Within r2SCAN, the point defect Si<sub>Ir</sub><sup>0</sup> (site 1 of 3) in Ca<sub>2</sub>TaIr<sub>4</sub>Si<sub>3</sub> (space group #115) (30-atom cell) is found to have a mean outward displacement of first-shell atoms from the defect site of 0.049 Å and a largest displacement magnitude among host-lattice atoms of 0.068 Å.
A neutral Ti-on-Y antisite (site 1 of 2) in Y3TiGa12 (space group P4/mmm) (32-atom cell) was studied in r2SCAN, where its mean outward displacement of first-shell atoms from the defect site equals -0.092 Å and its largest displacement magnitude among host-lattice atoms equals 0.141 Å.
Within r2SCAN, the point defect Cu<sub>Ag</sub><sup>0</sup> in CaAgCu<sub>4</sub> (space group #216) (24-atom cell) is found to have a mean outward displacement of first-shell atoms from the defect site of -0.022 Å and a largest displacement magnitude among host-lattice atoms of 0.024 Å.
Within HSE06, a neutral Co vacancy in CsCoC4O4 (space group I-4) (40-atom cell) is found to have a mean outward displacement of first-shell atoms from the defect site of 0.038 Å and a largest displacement magnitude among host-lattice atoms of 0.712 Å.
The point defect V<sub>N</sub><sup>0</sup> (site 6 of 8) in YSc<sub>3</sub>Al<sub>4</sub>N<sub>8</sub> (space group #8) (48-atom cell) was studied in r2SCAN, where its mean outward displacement of first-shell atoms from the defect site equals 0.063 Å and its largest displacement magnitude among host-lattice atoms equals 0.133 Å.
Within r2SCAN, a neutral Mg-on-Si antisite in Mg2Rh2Si (space group P4/mbm) (40-atom cell) is found to have a mean outward displacement of first-shell atoms from the defect site of 0.186 Å and a largest displacement magnitude among host-lattice atoms of 0.186 Å.
A neutral Se-on-Mo antisite (site 3 of 3) in Mo3ReS4Se4 (space group Pmm2) (24-atom cell) was studied in r²SCAN+D3(BJ), where its mean outward displacement of first-shell atoms from the defect site equals 0.088 Å and its largest displacement magnitude among host-lattice atoms equals 0.127 Å.
The point defect Y<sub>Sn</sub><sup>0</sup> (site 2 of 2) in Y<sub>8</sub>InSn<sub>5</sub> (space group #82) (28-atom cell) was studied in r2SCAN, where its mean outward displacement of first-shell atoms from the defect site equals 0.157 Å and its largest displacement magnitude among host-lattice atoms equals 0.738 Å.
A neutral Ag vacancy in SrAgIn2 (space group Cmcm) (32-atom cell) was studied in r2SCAN, where its mean outward displacement of first-shell atoms from the defect site equals -0.072 Å and its largest displacement magnitude among host-lattice atoms equals 0.203 Å.
Within HSE06, the point defect V<sub>O</sub><sup>0</sup> (site 3 of 3) in LiLa<sub>2</sub>MoO<sub>6</sub> (space group #14) (40-atom cell) is found to have a mean outward displacement of first-shell atoms from the defect site of 0.066 Å and a largest displacement magnitude among host-lattice atoms of 0.231 Å.
The point defect V<sub>Sn</sub><sup>0</sup> (7-fold site) in Pt<sub>3</sub>Sn<sub>4</sub> (space group #166) (28-atom cell) was studied in r2SCAN, where its mean outward displacement of first-shell atoms from the defect site equals -0.038 Å and its largest displacement magnitude among host-lattice atoms equals 0.225 Å.
A neutral Pd vacancy (site 5 of 5) in Sc3Pd12Sb (space group P4/mmm) (32-atom cell) was studied in r2SCAN, where its mean outward displacement of first-shell atoms from the defect site equals -0.043 Å and its largest displacement magnitude among host-lattice atoms equals 0.194 Å.
The point defect Br<sub>Cl</sub><sup>0</sup> in CsAgBr<sub>2</sub>Cl (space group #139) (30-atom cell) was studied in r2SCAN, where its mean outward displacement of first-shell atoms from the defect site equals 0.069 Å and its largest displacement magnitude among host-lattice atoms equals 0.079 Å.
The point defect V<sub>W</sub><sup>0</sup> in W<sub>2</sub>Mo<sub>2</sub>Ir<sub>3</sub>Pt (space group #25) (32-atom cell) was studied in r2SCAN, where its mean outward displacement of first-shell atoms from the defect site equals -0.027 Å and its largest displacement magnitude among host-lattice atoms equals 0.109 Å.
Within r2SCAN, the point defect As<sub>Sb</sub><sup>0</sup> (site 1 of 2) in In<sub>7</sub>PAs<sub>4</sub>Sb<sub>2</sub> (space group #1) (28-atom cell) is found to have a mean outward displacement of first-shell atoms from the defect site of -0.134 Å and a largest displacement magnitude among host-lattice atoms of 0.158 Å.
The point defect V<sub>Co</sub><sup>0</sup> in D019 Co<sub>3</sub>Pt (24-atom cell) was studied in r2SCAN, where its mean outward displacement of first-shell atoms from the defect site equals -0.015 Å and its largest displacement magnitude among host-lattice atoms equals 0.110 Å.
Within r2SCAN, a neutral Te vacancy (4-fold site) in Sc4SbTe4 (space group C2/m) (27-atom cell) is found to have a mean outward displacement of first-shell atoms from the defect site of 0.177 Å and a largest displacement magnitude among host-lattice atoms of 0.204 Å.
Within r2SCAN, the point defect As<sub>Sn</sub><sup>0</sup> in K<sub>2</sub>PbSnAs<sub>2</sub> (space group #156) (24-atom cell) is found to have a mean outward displacement of first-shell atoms from the defect site of -0.057 Å and a largest displacement magnitude among host-lattice atoms of 0.084 Å.
A neutral N vacancy in CsCdN3O6 (space group R3) (33-atom cell) was studied in HSE06, where its mean outward displacement of first-shell atoms from the defect site equals -0.609 Å and its largest displacement magnitude among host-lattice atoms equals 0.986 Å.
Within PBEsol, the point defect V<sub>Pt</sub><sup>0</sup> (site 1 of 4) in CrPt<sub>9</sub>Cu<sub>2</sub> (space group #123) (48-atom cell) is found to have a mean outward displacement of first-shell atoms from the defect site of -0.071 Å and a largest displacement magnitude among host-lattice atoms of 0.091 Å.
Within r2SCAN, the point defect Ti<sub>Al</sub><sup>0</sup> (next to 6 Al, 3 Nb and 3 Ti) in Ti<sub>5</sub>NbAl<sub>2</sub>C<sub>4</sub> (space group #156) (48-atom cell) is found to have a mean outward displacement of first-shell atoms from the defect site of 0.012 Å and a largest displacement magnitude among host-lattice atoms of 0.039 Å.
A neutral Al-on-Ga antisite (6-fold site) in InGa2Al2N5 (space group I4mm) (50-atom cell) was studied in r2SCAN, where its mean outward displacement of first-shell atoms from the defect site equals -0.042 Å and its largest displacement magnitude among host-lattice atoms equals 0.146 Å.
Within PBEsol, the point defect Se<sub>Ag</sub><sup>0</sup> in Ag<sub>2</sub>SbTe<sub>2</sub>Se (space group #8) (36-atom cell) is found to have a mean outward displacement of first-shell atoms from the defect site of 0.067 Å and a largest displacement magnitude among host-lattice atoms of 0.343 Å.
The point defect S<sub>Te</sub><sup>0</sup> (site 5 of 5) in Cd<sub>2</sub>Hg<sub>4</sub>STe<sub>5</sub> (space group #156) (36-atom cell) was studied in r2SCAN, where its mean outward displacement of first-shell atoms from the defect site equals -0.208 Å and its largest displacement magnitude among host-lattice atoms equals 0.266 Å.
Within r2SCAN, the point defect Ru<sub>Hf</sub><sup>0</sup> in HfRuRhIn (space group #216) (32-atom cell) is found to have a mean outward displacement of first-shell atoms from the defect site of -0.029 Å and a largest displacement magnitude among host-lattice atoms of 0.074 Å.
Within r2SCAN, a neutral C vacancy in Nb2MoCN2 (space group P3m1) (24-atom cell) is found to have a mean outward displacement of first-shell atoms from the defect site of 0.011 Å and a largest displacement magnitude among host-lattice atoms of 0.048 Å.
A neutral Zr vacancy in ScZrP2 (space group R-3m) (52-atom cell) was studied in r2SCAN, where its mean outward displacement of first-shell atoms from the defect site equals -0.005 Å and its largest displacement magnitude among host-lattice atoms equals 0.055 Å.
The point defect V<sub>N</sub><sup>0</sup> in Hf<sub>3</sub>ZrCN<sub>3</sub> (space group #221) (32-atom cell) was studied in r2SCAN, where its mean outward displacement of first-shell atoms from the defect site equals 0.055 Å and its largest displacement magnitude among host-lattice atoms equals 0.071 Å.
Within r2SCAN, the point defect Nb<sub>Ta</sub><sup>0</sup> (site 2 of 3) in Ta<sub>6</sub>NbWC<sub>8</sub> (space group #71) (32-atom cell) is found to have a mean outward displacement of first-shell atoms from the defect site of 0.015 Å and a largest displacement magnitude among host-lattice atoms of 0.015 Å.
A neutral C-on-Si antisite (4-fold site) in Si5C3 (space group I-42m) (32-atom cell) was studied in r2SCAN, where its mean outward displacement of first-shell atoms from the defect site equals -0.234 Å and its largest displacement magnitude among host-lattice atoms equals 0.236 Å.
Within r2SCAN, the point defect V<sub>La</sub><sup>0</sup> in LaYP<sub>2</sub> (space group #123) (32-atom cell) is found to have a mean outward displacement of first-shell atoms from the defect site of 0.040 Å and a largest displacement magnitude among host-lattice atoms of 0.052 Å.
Within r2SCAN, the point defect Vac<sub>P</sub><sup>0</sup> in tavorite VPO<sub>4</sub>F (28-atom cell) is found to have a mean outward displacement of first-shell atoms from the defect site of 0.163 Å and a largest displacement magnitude among host-lattice atoms of 0.246 Å.